Ba3Nb2O12Tc2 (space group Amm2) | DFT (r2SCAN) | density: 6.29 g cm⁻³ | energy of cohesion: 6.17 eV per atom